Formula  System  Functional  Remark  Result
amorphous InGaZnO4  O atom (bonded to 3 In and 1 Ga; 3.80 Å from the defect) at interstitial H (charge -1; as a hydroxyl; nearest metals Zn at 2.4 Å, Zn at 2.5 Å, In at 2.6 Å, Zn at 3.0 Å and Ga at 3.4 Å)  LAK on r2SCAN geometries  such values missed their lab check; a learned potential made the glass; metals trap two of the electrons, and in HSE06 such forms are almost never as stable as charge +1  quadrupole coupling C_Q of ¹⁷O 3.57 MHz
amorphous In-Ga-Zn oxide (In:Ga:Zn = 2:1:3)  O atom (bonded to 2 In, 1 Ga and 1 Zn; 3.89 Å from the defect) at interstitial H (charge +1; as a hydroxyl; nearest metals Ga at 2.4 Å, In at 2.6 Å, In at 2.7 Å, In at 2.8 Å and In at 3.1 Å)  r2SCAN  such values missed their lab check; a learned potential made the glass  quadrupole coupling C_Q of ¹⁷O -2.83 MHz; field-gradient asymmetry η 0.75
amorphous In-Ga-O with In:Ga = 1:1  O atom (bonded to 2 In and 1 Ga at 1.86 to 2.17 Å), quenched sample no. 2, free of defects  LAK on r2SCAN geometries  such values missed their lab check; a learned potential made the glass  quadrupole coupling C_Q of ¹⁷O 5.18 MHz
amorphous mixed oxide of indium, gallium and zinc in the atomic proportions 1:1:2  O atom (bonded to 1 In, 1 Ga and 1 Zn; 2.97 Å from the defect) at interstitial H (charge -1; as H on metal; nearest metals In at 1.8 Å, In at 1.9 Å, Zn at 2.2 Å, Zn at 2.9 Å and Zn at 3.2 Å)  HSE06 on r2SCAN geometries  such values missed their lab check; a learned potential made the glass; usually not the lowest form at this charge; includes a lasting rearrangement of the glass; the sign means little, as η is near 1  quadrupole coupling C_Q of ¹⁷O 3.73 MHz
amorphous mixed oxide of indium, gallium and zinc in the atomic proportions 1:4:1  O atom (bonded to 1 In and 2 Ga; 2.95 Å from the defect) at an O vacancy holding one H (charge -1; as H on metal; the missing O was bonded to 1 In and 2 Ga; nearest metals Ga at 1.5 Å, In at 1.6 Å, Ga at 2.3 Å, Ga at 3.3 Å and Zn at 3.6 Å)  LAK on r2SCAN geometries  such values missed their lab check; a learned potential made the glass; metals trap two of the electrons, and in HSE06 such forms are almost never as stable as charge +1  quadrupole coupling C_Q of ¹⁷O 5.82 MHz
amorphous mixed oxide of indium, gallium and zinc in the atomic proportions 2:1:1  O atom (bonded to 1 In, 1 Ga and 1 Zn at 1.86 to 2.12 Å), quenched sample no. 7, free of defects  LAK on r2SCAN geometries  such values missed their lab check; a learned potential made the glass  quadrupole coupling C_Q of ¹⁷O 3.12 MHz
amorphous mixed oxide of indium, gallium and zinc in the atomic proportions 1:3:6  O atom (bonded to 1 Ga and 2 Zn; 2.88 Å from the defect) at interstitial H (charge -1; as a hydroxyl; nearest metals Zn at 2.5 Å, Zn at 2.6 Å, In at 2.7 Å, Ga at 3.0 Å and Zn at 3.0 Å)  LAK on r2SCAN geometries  such values missed their lab check; a learned potential made the glass; it may ionize in a larger cell; metals trap two of the electrons, and in HSE06 such forms are almost never as stable as charge +1; includes a lasting rearrangement of the glass  quadrupole coupling C_Q of ¹⁷O 3.66 MHz